Calculated properties

Task: estimate the LC-ωPBE-D3(BJ)/SMD//B3LYP-D4 result for the aqueous-phase hydrolysis of the Hf-O linkage by water in the Hf(OH)3-OHf(OH)3 cluster representing HfO2 (neat H₂O, hydrolytic route, 2 added explicit H₂O) (remark: this method missed its lab check; the metal has fewer neighbors than in many solids, so may react far more easily than its film; the metal may hold too few waters; ωB97M-V's barriers on metals are below measured ones; forms with a further bridge, which can be much lower, were left out).
Answer: Δ‡G at 25 °C (greatest increase from the reactants or any preceding local minimum) 51.6 kJ mol⁻¹ and base-10 logarithm of the per-bond Eyring rate (s⁻¹) in neat water at 25 °C 3.8

Task: estimate the HSE result for the Ga-Cu pair (Ga_Si–Cu_i) in α-quartz silica in P3221, #154 (charge +1, spin 1/2, about C1 symmetry, nucleus: Ga with 4 O at 1.74 to 1.91 Å, part of the defect, 2.8 Å from the atom with the most spin).
Answer: site spin magnetisation (Voronoi-cell integration) -0.001 electrons, PAW-sphere s spin population of the atom -0.001 electrons, PAW-sphere p spin population of the atom -0.001 electrons and integrated d spin density inside the atomic PAW sphere -0.001 electrons

Q: What does LAK on r²SCAN geometries give for an In atom (bonded to 5 O at 2.02 to 2.59 Å) in amorphous oxide with a metal composition of In:Ga:Zn = 1:3:2 (quenched sample no. 6, free of defects) (remark: such values missed their lab check, which had only other elements; a learned potential made the glass)?
A: The C_Q (e²qQ/h) of ¹¹⁵In is -235 MHz.

Q: What does r²SCAN give for a single C atom inserted into amorphous W64B20N16 (in one cell, at the highest saddle of the easiest endless path, with nearby atoms W 1.95, W 1.97, W 2.04, W 2.48 Å away) (remark: a learned potential made the glass)?
A: The lowest of three C normal-mode frequencies (imaginary), host fixed is 179 cm^-1, the vibrational wavenumber of C in the frozen host (intermediate of three modes) is 549 cm^-1 and the vibration frequency of the stiffest of the three carbon modes in a static host is 875 cm^-1.

Q: What does HSE give for Co on Al's site in wurtzite AlN in P63mc (charge -2, spin 1, about C1 symmetry, nucleus: N with 4 Al at 1.88 to 1.90 Å, 3.14 Å from the atom with the most spin)?
A: The isotropic ¹⁴N hfcc is 2.01 MHz, the dipolar hyperfine coupling T of ¹⁴N (A∥ = A_iso + 2T) is 0.39 MHz, the ¹⁴N nuclear quadrupole coupling constant is -0.07 MHz, the site spin magnetisation (Voronoi-cell integration) is 0.011 electrons, the PAW-sphere s spin population of the atom is 0.001 electrons and the PAW-sphere p spin population of the atom is 0.006 electrons.

Task: estimate the LC-ωPBE-D3(BJ)/SMD//B3LYP-D4 result for Sn-O bond breaking in Sn(CH3)2(OH)-OSn(OH)2CH3 by aqueous HF2⁻, as a cluster model of a tin-oxo resist (explicit solvation by 3 further H2O, 1 mol dm⁻³ etchant, mechanism in which the metal first coordinates the new ligand) (remark: this method missed its lab check; includes the metal's uptake of water; the metal may hold too few waters; forms with a further bridge, which can be much lower, were left out).
Answer: relative Gibbs energy of the post-reaction complex (25 °C, separated reactants as zero) -22.1 kJ mol⁻¹

Task: estimate the r²SCAN result for LiTaO3 in R3c (LiNbO3-type structure, in biaxial tension in (0001), equal strains in the plane, free along its normal) (remark: the structure may change to another form before the highest stress; past the first instability in r2SCAN).
Answer: elastic strain energy per atom under a biaxial strain of 12.8% 167.7 meV per atom, elastic strain energy per atom under a biaxial strain of 13% 173.1 meV per atom, elastic strain energy per atom under a biaxial strain of 13.2% 178.9 meV per atom, elastic strain energy per atom under a biaxial strain of 13.5% 184.7 meV per atom, elastic strain energy per atom under a biaxial strain of 13.8% 190.9 meV per atom and elastic strain energy per atom under a biaxial strain of 14% 197.0 meV per atom

Task: estimate the HSE result for ZrO2:Tb (12.5 cat%) in the monoclinic P21/c phase with compensating V_O on 3.12% of sites (cell and ions relaxed to zero stress, single Zr28Tb4O62 SQS cell) (remark: not checked against measurements; 4f levels left out).
Answer: calculated band-gap energy (counting any defect levels) 5.2 eV

Task: estimate the HSE result for interstitial F in amorphous In-Ga oxide (In:Ga = 1:2) (at a site where it rests at charge -1 as a fluoride ion, with F bonded to Ga at 1.98 Å, In at 2.17 Å, In at 2.29 Å, Fermi level at the conduction band minimum, against ½F2) (remark: a learned potential made the glass; not checked against measurements; one site in one model; includes a lasting rearrangement of the glass).
Answer: E^f (q = -1) -3.01 eV

Q: What does RPBE on r²SCAN+rVV10 geometries give for the Mo/o-HfO2/Mo stack in short circuit ((001)-oriented Pca2_1 film, (110)-oriented metal) (8 cation planes thick, bcc Mo strained to fit the film, abrupt single-domain model, polarization counted from cubic fluorite, with 1/2 O added and 1/2 H added for each outermost cation at its top interface) (remark: not checked against measurements)?
A: The shift in the average of the top and bottom electron barriers on switching the polarization from down to up is -0.33 eV and the net energy change on reversing the polarization from down to up is 0.12 J/m2.

Q: What does RPBE//r²SCAN+rVV10 give for the reaction HCl(g) → Cl(surface) + 1/2 H2(g) on clean CoSi2(111) (Si-Co-Si trilayer at the surface) after uptake of 16.4 Cl/nm² (surface area of 1.10 nm² per cell) (remark: not checked against measurements; a rebuilt layer, which a real surface needn't reach; r2SCAN+rVV10's magnetism here may be an artefact)?
A: The mean reaction energy between zero coverage and this coverage is -0.25 eV.

Q: What does HSE06 ΔSCF on r²SCAN+rVV10 geometries give for a Cl atom (in BCl2; bonded to B; one of 2 alike) of reacted BCl3 (split into BCl2 (on O) and Cl (on Al)) on hydroxylated α-Al2O3(0001), with 5.1 terminal OH and 5.1 bridging OH per nm² (coverage 0.73 per nm²) (remark: its lab check passed, but had no case like this; other products may be lower)?
A: The BE(Cl 2p3/2) relative to E_vac of the surface prior to adsorption (single-line experimental calibration) is 204.88 eV.

Task: estimate the TASK result for interstitial H in the HfSiO4/Si(001) interface region (0.2 Å into the amorphous HfSiO4 from interface 1, the upper (001) face of Si against HfSiO4, bonded to 1 Hf + 1 Si at charge +1, bonded to 1 Si at charge -1) (remark: one site in one model; a metastable level in HSE06; its rebonding leaves an atom further out short of a bond; the same calculation in HSE06 missed its lab check).
Answer: 0/-1 trap level above the silicon valence band edge 0.19 eV

Q: What does rev-vdW-DF2 give for the reaction Ru(EtCp)(dmpd)* → Ru(dmpd)* + (EtCp)* on Ru(10-15) precovered with 5.9 O per nm² (1.69 nm² cell, dmpd: 2,4-dimethylpentadienyl) (remark: the barrier may be far too high, as the path may not begin at the reactant's lowest pose; the layer rearranges into a higher form than its reference, and a lower one may exist; the search may have missed a lower arrangement of the layer)?
A: The breaking Ru-C bond distance at the TS is 2.81 Å, the magnitude of the imaginary vibrational wavenumber at the saddle point, slab kept rigid is 80 cm^-1, the transition-state net Bader charge of the adsorbate is -0.06 e and the zero-point vibrational energy correction to the forward reaction barrier is -0.11 eV.

Task: estimate the harmonic transition-state theory on optB88-vdW//rev-vdW-DF2 result for the reaction Ir(EtCp)(chd)* + H* → Ir(chd)* + EtCpH* on Ir(100) (EtCpH: 1-ethylcyclopentadiene, chd: 1,3-cyclohexadiene) (remark: the same calculation in rev-vdW-DF2 missed its lab check on barriers; only an estimate, as no saddle converged).
Answer: log10 of the backward rate constant in site⁻¹ s⁻¹ at 300 °C and unit coverages -17.6

Q: What does PBE0-D3(BJ) on r²SCAN+rVV10 geometries give for one Ne atom in glassy Sc2O3 (lowest-energy site in one cell, centered 2.21 Å from the nearest atom of the pristine glass, shortest contact Ne–Sc 2.28 Å) (remark: not checked against measurements; a learned potential made the glass)?
A: The solution energy E_sol (gas-phase reference, negative = bound) is 1.29 eV.

Q: What does rev-vdW-DF2 give for the band of the antisymmetric N-H stretch of weakly hydrogen-bonded NH2 bonded to Hf and Si (the higher in wavenumber of 2 such; one mode per cell) at the reacting site after the step N-H* + N-Hf(NH2)3* → (N)2Hf(NH2)2* + NH3 (earlier: HfCl4 binds at N-H and loses Cl as HCl, then NH3 replaces the grafted group's Cl with NH2, releasing HCl (three times)) on β-Si3N4(0001) functionalized with NH2 at 6.0/nm² and NH at 6.0/nm² (in-plane cell area of 1.5 nm²) (remark: not checked against measurements; the product may have lower forms)?
A: The infrared intensity per cell for polarization perpendicular to the surface is 2.1 km/mol.

Q: What does LC-ωPBE-D3(BJ)/SMD//B3LYP-D4 give for the reaction of HOCl with Si(GeH3)4 in water to give HCl and Si(GeH3)3(OGeH3) (in pure water, 1 M undissociated molecules, continuum solvation only) (remark: checked against only a few measurements)?
A: The ΔG_rxn at 25 °C is -311.3 kJ mol⁻¹.

Q: What does r²SCAN give for amorphous LaAlO3 with one added Rh atom (for q = +1, averaged over cells with only the lowest-energy site of each counted) (remark: a learned potential made the glass)?
A: The net Bader charge of Rh is 0.45 e and the spin moment of the whole cell (N↑ − N↓) is 0.0 μB.

Q: What does r²SCAN + harmonic transition-state theory give for a regular near-interface Si-N bond for nitrided SiO2 on polar-face 4H-SiC (1.2 Å into the 4H-SiC from interface 2, the C face, (000-1), of 4H-SiC against nitrided SiO2, total charge 0, reaction: Si-N + H2 → Si-H + H-N) (remark: one path at one site in one model; only H's modes are counted; no tunnelling; not checked against measurements)?
A: The hydrogen/deuterium rate ratio of the forward reaction at 125 °C is 1.6, the hydrogen/deuterium rate ratio of the forward reaction at 400 °C is 1.8, the kH/kD for the reverse reaction at 125 °C is 4.2 and the kH/kD for the reverse reaction at 400 °C is 2.5.

Q: What does HSE06 on r²SCAN+rVV10 geometries give for NaCl-type Al0.75Sc0.25N with 8.33% Zn and 8.33% Hf substitution on the cation sublattice (cell and ions relaxed to zero stress, single Al28Sc12Hf4Zn4N48 SQS cell) (remark: this method missed its lab check)?
A: The calculated band-gap energy (counting any defect levels) is 1.8 eV.

Task: estimate the transition-state theory on HSE06-D3(BJ)//r²SCAN+rVV10 result for the reaction O-H* + ZrCl4 → O-ZrCl3* + HCl (first ligand exchange) on hydroxylated HfO2 (monoclinic) (-111), 2.3 terminal + 2.3 bridging OH/nm^2 (A = 1.31 nm² per surface cell) (remark: r2SCAN+rVV10 missed its lab check on barriers; a lower path may exist; other bonds change too; the products lie above the transition state).
Answer: log10(k/s⁻¹) from the adsorbed state at 100 °C -1.3, log10(k/s⁻¹) from the adsorbed state at 200 °C 1.7, log10(k/s⁻¹) from the adsorbed state at 300 °C 3.6 and log10(k/s⁻¹) from the adsorbed state at 400 °C 5.0

Task: estimate the r²SCAN on HSE06 geometries result for Ca on Ga's site next to Fe on Ga's site in wurtzite GaN in P63mc (charge -1, spin 5/2, about Cs symmetry, nucleus: Ga with 4 N at 1.94 to 1.96 Å, 3.19 Å from the atom with the most spin, mean of 2 alike).
Answer: nuclear quadrupole coupling constant (NQCC) of gallium-69 -2.58 MHz and site spin magnetisation (Voronoi-cell integration) 0.010 electrons

Task: estimate the LDA on r²SCAN+rVV10 geometries result for the Ru/o-Hf0.5Zr0.5O2/Ru stack in short circuit ((001)-oriented Pca2_1 film, (0001)-oriented metal) (8 cation planes thick, ordered alloy, hcp Ru strained to fit the film, abrupt single-domain model, polarization counted from cubic fluorite, polarized from bottom to top, with one O moved from the film's outermost layer into the electrode at the top interface, one per 79 Å², neutral cell) (remark: the same calculation in r2SCAN+rVV10 missed its lab check; the electrode is strained by up to 5.9%).
Answer: energy cost of moving the O atom from the film into the electrode 3.27 eV